The recoil ejection of GeBr from the surface of initially clean asymmetric-dimer Ge(100)-p(2×2) with Br added to a coverage of 1.6 × 10¹⁴ atoms/cm² (single 6.775 eV recoil event, entire GeBr fragment knocked perpendicularly away from the surface, initially held by 3 Ge–Ge bonds with its Ge atom 2.18 Å lower than the highest atom, lateral cell area 1.28 nm², 0 K) was studied in r²SCAN molecular dynamics, where its restoring force on the GeBr group at t = 20.48 fs equals 2.74 eV/Å, its restoring force on the GeBr group at t = 39.89 fs equals 3.14 eV/Å, its restoring force on the GeBr group at t = 61.03 fs equals 1.95 eV/Å, its restoring force on the GeBr group at t = 89.19 fs equals 1.54 eV/Å, its restoring force on the GeBr group at t = 120 fs equals 1.52 eV/Å and its restoring force on the GeBr group at t = 158.44 fs equals 1.07 eV/Å. Within ωB97M-V/SMD//B3LYP-D4, Si–Si bond rupture in aqueous medium with F⁻ as the etching species (silicon represented by the cluster Si(SiH3)F2–SiH3) (1 explicit waters beyond the reactants, c(etchant) = 1 mol/L, associative) (remark: this method missed its lab check; rough, as its top isn't a saddle; with so few waters the barrier may be far off) is found to have a Gibbs energy of activation at 25 °C taken as the largest increase from the reactants or any preceding minimum of 62.8 kJ/mol and a decadic logarithm of the Eyring–Polanyi rate per bond in s⁻¹ at 25 °C with etchant at 1 mol dm⁻³ of 1.8. Within harmonic transition-state theory on r²SCAN+rVV10//rev-vdW-DF2, the splitting of surface-bound Mo(NH3)P(PF3)3 into surface-bound Mo(NH3)(PF3)3 and one phosphorus adatom on the (001) face of beta-Mo2N terminated by molybdenum and nitrogen (remark: the same calculation in rev-vdW-DF2 missed its lab check on barriers; the barrier may be too low, as DFT didn't follow the whole path) is found to have a log10 of the forward rate constant in s⁻¹ at 200 °C of 9.7, a log10 of the forward rate constant in s⁻¹ at 300 °C of 10.1, a log10 of the forward rate constant in s⁻¹ at 400 °C of 10.4 and a log₁₀(k_−1/s⁻¹), reverse step, per site with θ = 1 for each reacting adsorbate, T = 300 °C of 4.7. Within r²SCAN with HSE06 band edges, Pt(Mg) in normal spinel magnesium aluminium oxide is found to have a most positive stable charge state of 3 e and a lowest thermodynamically stable charge state of -2 e. Within r²SCAN+rVV10, the band of the bend of CH bonded to two C and Ru (the 3rd highest in wavenumber of 7 such; 2 modes per cell) at the reacting site after the step RuCp2 → Ru(C5H5)* + C5H5* on adsorbate-free Ru(0001) (1.0 nm² surface cell) (remark: such values missed their lab check in r2SCAN+rVV10; the product may have lower forms) is found to have a mean harmonic wavenumber weighted by IR intensity of 1257 cm-1 and a vibrational wavenumber in the harmonic approximation with hydrogen exchanged for deuterium of 984 cm-1. Within HSE06-D3(BJ), the band of the Si-N stretch of NH2 bonded to Si (mixed with the motion of the slab's own bonds; 7 modes per cell) at the reacting site before the step N-H* + HfCl4 → N-HfCl3* + HCl on (101) facet of SiO2 (α-cristobalite) terminated by NH2 at an areal density of 4.9 nm⁻² (1.6 nm² surface cell) (remark: not checked against measurements; one of several forms of this termination) is found to have an I_IR per cell (E ⊥ surface) of 230 km/mol. the Cl_O defect in a-In-Ga-O (In/Ga = 1/5) (O site originally coordinated by three Ga at 1.85, 1.90 and 1.91 Å, Fermi level at the CBM, relative to ½Cl2 and ½O2) was studied in HSE06 (relaxed in HSE06) (remark: a learned potential made the glass; not checked against measurements; one site in one model; includes a lasting rearrangement of the glass), where its formation energy in charge state +1 equals 3.57 eV and its formation energy in charge state -1 equals 4.52 eV. Within r²SCAN+rVV10, the reaction Si-O + CH3OH → Si-OCH3 + H-O of one molecule with one Si-O bond in amorphous SiOCN (hydrogen content 11 at.%, cell composition Si40O40N18C10H14) (in the product formed at one typical bond 1.64 Å long, which had 2 O and 2 C around the attacked silicon and 2 Si around the outgoing oxygen at 120° to the bond) (remark: the glass is a bond-switching model; other bonds change too; the attacked bond doesn't fully break) is found to have a Bader effective charge of the Si being attacked of 2.99 e, a Bader charge on the leaving O atom of -1.54 e, a partial charge (Bader) on the molecule's O of -1.44 e and an atoms-in-molecules (AIM) net charge of the transferred hydrogen of 0.66 e. A Zn atom (with a share of the trapped electrons; neighbours O at 1.97, 1.98 and 2.19 Å; nearest metal In at 2.62 Å; 2.77 Å from the defect) at interstitial H (charge -1; as a hydroxyl; nearest metals Zn at 2.4 Å, Ga at 2.4 Å, In at 2.7 Å, Zn at 2.8 Å and Zn at 2.8 Å) in a-In–Ga–Zn–O with cation ratio In:Ga:Zn = 1:3:2 was studied in HSE06 ΔSCF on r²SCAN geometries (remark: not checked against measurements; a learned potential made the glass; metals trap two of the electrons, and in HSE06 such forms are almost never as stable as charge +1; without the cell's charged background, about 0.2 eV higher per unit of positive charge), where its XPS chemical shift ΔE_b of the Zn 2p level relative to its mean in the defect-free film equals -0.12 eV. Within r²SCAN, the W-O pair (W on Al's site and interstitial O) in CuAl2 (copper dialuminide) (space group I4/mcm) (θ-type cell of 96 sites, r = 3.59 Å, 1 common host neighbour, 4 Al around O) (remark: leaves out electrons at density maxima between the atoms) is found to have a partial charge on tungsten from Bader analysis of -1.07 e and a partial charge on oxygen from Bader analysis of -1.82 e. Within DD-PBE0 on HSE06 geometries, the Au(Si)–In(Si) center in diamond cubic elemental silicon (space group Fd-3m) (charge +1, spin 1/2, about Cs symmetry, nucleus: Si with 4 Si at 2.33 to 2.36 Å, 6.19 Å from the atom with the most spin, mean of 2 alike) (remark: the isotropic part lacks core polarization) is found to have an isotropic HFCC of ²⁹Si of -5.55 MHz and a ²⁹Si anisotropic hyperfine parameter b (with A∥ = a + 2b) of -3.62 MHz. Silver diffusion by exchange with a vacancy in NbC (columbium carbide) (space group Fm-3m) (substituting for C, as a complex with a vacant C site) was studied in r²SCAN (remark: this method missed its lab check), where its activation energy for diffusion with a frozen-in vacancy concentration equals 3.13 eV.